First-principles data

DFT-HSE06 predicts that a complex of Ta at the Hf position and interstitial N (Ta_{Hf}–N_{i}) in m-HfO2 (charge +1, spin 1/2, about C1 symmetry, nucleus: O with 3 Hf at 2.05 to 2.08 Å, 3.16 Å from the atom with the most spin) (remark: this charge is never the stable one) has a ¹⁷O hyperfine coupling (A_xx + A_yy + A_zz)/3 of -10.6 MHz, an A_dip(¹⁷O) (A∥ = A_iso + 2A_dip) of -6.18 MHz, a quadrupolar coupling constant χ of oxygen-17 of -1.22 MHz, an EFG asymmetry (V_xx − V_yy)/V_zz of 0.74, a net spin within the atom's Voronoi cell of 0.033 electrons and a s-projected spin magnetization within the atom's PAW sphere of 0.001 electrons. DFT-HSE06 predicts that a complex of C at the O position and F at the O position (C_{O}–F_{O}) in m-ZrO2 (charge 0, spin 1/2, on the O site with 4 Zr at a mean 2.21 Å and the O site with 3 Zr at a mean 2.09 Å, about C1 symmetry, nucleus: O with 4 Zr at 2.15 to 2.30 Å, 2.59 Å from the atom with the most spin) (remark: this charge is never the stable one) has a ¹⁷O hyperfine coupling (A_xx + A_yy + A_zz)/3 of -22.2 MHz, an A_dip(¹⁷O) (A∥ = A_iso + 2A_dip) of -9.45 MHz, a quadrupolar coupling constant χ of oxygen-17 of -1.06 MHz, an EFG asymmetry (V_xx − V_yy)/V_zz of 0.33, a net spin within the atom's Voronoi cell of 0.061 electrons and a s-projected spin magnetization within the atom's PAW sphere of 0.003 electrons. PBEsol on HSE06 geometries predicts that Co at the Al position (Co_{Al}) in alpha-Al2O3 (#167) (charge +1, spin 1/2, about C3 symmetry, nucleus: O with 4 Al at 1.84 to 1.98 Å, 3.52 Å from the atom with the most spin, mean of 3 alike) has a ¹⁷O hyperfine coupling (A_xx + A_yy + A_zz)/3 of -0.84 MHz, an A_dip(¹⁷O) (A∥ = A_iso + 2A_dip) of -1.23 MHz, a quadrupolar coupling constant χ of oxygen-17 of 2.21 MHz and a net spin within the atom's Voronoi cell of 0.007 electrons.